methylated amorphous SiO2 with 2.8 Si-CH3/nm² and 1.4 OH/nm² (model of SiOCH), reaction PhPO3H2 → C6H6O3P* + H* (by O-H scission, opening one of the surface's Si-O bonds; PhPO3H2 = phenylphosphonic acid), 1.45 nm² cell by r2SCAN+rVV10 (remark: one patch of a glass that a learned potential made; the slab may have a lower form) => Bader charge of the reacting Si atom at the transition state 3.21 e, Bader charge of the reacting H atom at the transition state 0.65 e
Sn on In's site beside a vacancy of Se in free-standing monolayer InSe by r2SCAN+rVV10 (remark: such values missed their lab check) => transition level above valence band (+2/+1) -0.85 eV, transition level below conduction band (+2/+1) 2.93 eV, transition level relative to the vacuum level (+2/+1) -7.12 eV, transition level above valence band (+1/0) 0.92 eV, transition level below conduction band (+1/0) 1.15 eV, transition level relative to the vacuum level (+1/0) -5.35 eV
IGZO (R3m), interstitial silicon atom (Si(i)), in the growth that favours it most, with chemical potentials relative to the elements of -3.15 eV for Si by r2SCAN with HSE06 band edges (remark: a lower state may be missing; not checked against measurements) => formation energy with Fermi level at valence band top (charge +2) -1.50 eV
CHNH* → HCN* + H* on Mo(111) by RPBE//rev-vdW-DF2 => activation barrier from the adsorbed reactant 0.95 eV
a-Al2O3 (7.2 OH/nm²), surface O atom (bonded to H and 2 Al; donating an H bond to O; 2.5 Å below the adsorbate-free surface's top heavy atom) beside intact adsorbed WF6, coverage 0.90 per nm² by PBEsol ΔSCF on r2SCAN+rVV10 geometries (remark: its lab check passed, but had no case like this; one small patch, and a learned potential made the glass; the surface is metastable, as it has a lower form; a bond of the surface opens) => core-level O 1s binding energy (from the vacuum level of the adsorbate-free surface, calibrated to one measured line) 537.90 eV, core-level O 1s binding-energy shift (relative to the substrate's own line) 1.86 eV
copper dialuminide (I4/mcm), tungsten diffusion via vacancies, on Al's site, paired with a vacancy of Al by DFT (r2SCAN) (remark: not checked against measurements; activation energies built on it missed their lab check) => migration barrier (within the (110) plane) 1.30 eV, upper bound on the migration barrier (in all three dimensions) 3.07 eV, top of the highest hop in which the guest moves (above the lowest guest-vacancy pair) 1.30 eV
gas-phase dissociation NbCl4(NHMe)⁺ → NbCl4⁺ + NHMe by ωB97M-V//ωB97X-D3(BJ) (remark: not checked against measurements; the ion is at best metastable) => dissociation energy at 0 K 1.61 eV
Rh(CH2CHCH2)(CH2CHCH) adsorbed on Rh(211) by rev-vdW-DF2 (remark: this method missed its lab check) => formation energy (against Rh(s), CH4(g) and H2(g)) 3.90 eV
(111) surface of platinum carrying 3.7 F per nm² on the terrace, etch step *PtF2 + *F → PtF3(g) (the Pt is an adatom, and takes F from the terrace), 1.07 nm² cell by transition-state theory on RPBE//r2SCAN+rVV10 (remark: not checked against measurements; its electronic state is in doubt; the products lie above the transition state) => log10 of the rate constant of crossing the barrier in s⁻¹ (25 °C) -0.8, log10 of the rate constant of crossing the barrier in s⁻¹ (250 °C) 5.0, log10 of the rate constant of crossing the barrier in s⁻¹ (600 °C) 8.1
bcc vanadium metal, r2SCAN structure by DFT (r2SCAN) => mean Fermi velocity 4.84 ×10⁵ m/s
C substituting for Si at the coincidence interface of Si-terminated CoSi2(111) with Ti(0001), substituting for Si 0.6 Å from the interface plane, towards the Ti, one solute atom per 0.86 nm², matched at 7:12 surface cells, rotated by 10.9°, Ti strained by -2.2% and -2.2% by DFT (r2SCAN) (remark: not checked against measurements; an idealized interface, with no sites tried inside the Ti; the partner has distorted; the host has moments that may be an artifact; the interface was relaxed in a higher electronic state; the solute relaxes over 1 Å off that site) => segregation energy from a substitutional site in bulk CoSi2 (negative if bound) -2.64 eV
12.5% Ce-substituted polar orthorhombic ZrO2 (Pca21) with layer-by-layer dopant filling of adjacent cation planes normal to a, stress-free, Zr28Ce4O64 cell, uniform polarization reversal with oxygen crossing the cation planes, through Pbcm by DFT-PBEsol (remark: the same calculation in r2SCAN+rVV10 missed its lab check; real films switch at far lower fields) => intrinsic coercive field from the path's steepest slope (forward) 13.1 MV/cm, intrinsic coercive field from the path's steepest slope (backward) 13.1 MV/cm
Hf-substituted rutile TiO2 (5 Hf_Ti per 8-f.u. cell), one quasi-random cell, stress-free, space group Imm2, the ideal rutile cell's axes a ≤ b, single domain at 0 K and fixed strain by r2SCAN+rVV10 with PBEsol's Born charges and ε∞ (remark: this method missed its lab check; the cell is polar, so this may be a frozen ferroelectric's response; undoped rutile TiO2 comes out much too soft) => permittivity between fields of ±1 MV/cm (along c) 49.0, polarization induced by 1 MV/cm (along c) 4.25 μC/cm², energy density stored at 1 MV/cm (along c) 2.11 J/cm³
gaseous [MnCl2]2 by ωB97M(2)//PBE0-D3(BJ) (remark: a ground state's spin is unsure) => energy of the undecet relative to the singlet 5.7 kJ/mol
SiH3(NEt2) adsorbed on bare Co(0001), coverage 1.19 per nm², intact by r2SCAN+rVV10 (remark: partly dissociated, with a bond stretched by over 18%; at best metastable, as a reacted form is lower in r2SCAN+rVV10) => net Bader charge on the adsorbate -0.14 e, work function change on adsorption -1.35 eV, magnitude of the adsorbate's Hirshfeld spin moment 0.08 μB
indium monoantimonide (F-43m), in tension along [111], other stresses relaxed by RPBE (remark: not checked against measurements) => engineering tensile strain at the peak stress 15 %
fluorite-type cobalt disilicide (Fm-3m), pair made of an indium dopant on a cobalt site and a missing cobalt atom (InCo–VCo), in the lowest form on its migration path by DFT (r2SCAN) (remark: not checked against measurements) => lowest principal value of the elastic dipole (positive if it expands the crystal) 12.5 eV, middle principal value of the elastic dipole (positive if it expands the crystal) 16.8 eV, highest principal value of the elastic dipole (positive if it expands the crystal) 17.0 eV
a-Al2O3/a-In3GaZn2O8 stack, Ga atom (bonded to 4 O at 1.81 to 1.90 Å; 4.3 Å into the amorphous In3GaZn2O8 from the interface) in a stack by HSE06 ΔSCF (remark: atoms' shifts narrowly missed their lab check; one small model of the interface) => core-level Ga 2p binding-energy shift (relative to the mean line inside the amorphous In3GaZn2O8) 0.21 eV
gas-phase reaction SeMe(SiMe3) → SeMe + SiMe3 by r2SCAN-D4//PBE0-D3(BJ) => bond dissociation enthalpy at 298 K 314.7 kJ/mol
monoclinic zirconium(IV) oxide, chlorine dopant on an oxygen site (ClO), charge +2, spin 1/2, on the O site with 3 Zr at a mean 2.09 Å, about C1 symmetry, nucleus: Zr with 6 O at 2.02 to 2.33 Å and 1 Cl at 2.45 Å, 2.33 Å from the atom with the most spin by hybrid DFT (HSE06) (remark: this charge is never the stable one) => net spin on the atom (in its Voronoi cell) -0.005 electrons, net s spin on the atom (in its PAW sphere) -0.001 electrons, net d spin on the atom (in its PAW sphere) -0.003 electrons
2H-aluminium nitride, nitrogen monovacancy (V_N), charge +3, no free-carrier scattering, 1e20 defects/cm³, averaged over directions by HSE06 (partly with r2SCAN force constants) + T-matrix and Boltzmann transport (remark: the same calculation in r2SCAN missed its lab check on dopants that give free carriers; the defect's scattering is probably a little low; a lower structure may have been missed; this charge state may not be the stable one) => lattice thermal conductivity at 200 K 206 W/(m K), lattice thermal conductivity at 400 K 109 W/(m K), lattice thermal conductivity at 600 K 77.9 W/(m K)
carborundum (P63mc), silicon substituting for carbon at a double Shockley-type stacking fault on (0001), (6,2) in Zhdanov notation,, 4H polytype, Zhdanov numbers counted towards the Si face, charge 0, relative to its cubic site in the bulk by HSE06 on r2SCAN geometries (VASP) (remark: not checked against measurements) => site energy (0.9 Å from the fault's middle towards the cation face, in cubic stacking) 0.025 eV, site energy (1.6 Å from the fault's middle towards the anion face, in cubic stacking) 0.024 eV, site energy (4.1 Å from the fault's middle towards the anion face, in cubic stacking) 0.016 eV
pristine p(2×2)-reconstructed Si(100) with buckled dimers, Co atom (bonded to 6 C, and to Si of the surface) of intact adsorbed CoCp(CO)2, coverage 0.85 per nm² by r2SCAN ΔSCF on r2SCAN+rVV10 geometries (remark: its lab check passed, but had no case like this; partly dissociated, with a bond stretched by over 18%; its calibration, in a metal, may not carry over; less sure, as electrons probably drifted into a level that the hole pulls down; less sure for a transition metal in a compound) => core-level Co 2p3/2 binding energy (from the vacuum level of the adsorbate-free surface, calibrated to one measured line) 786.14 eV
gaseous CF3NF2, name: pentafluoromethylamine by ωB97X-D3(BJ) => least positive Hirshfeld charge on one F atom -0.06 e, most positive Hirshfeld charge on one F atom -0.04 e, Hirshfeld charge on the C atom 0.24 e, Hirshfeld charge on the N atom 0.02 e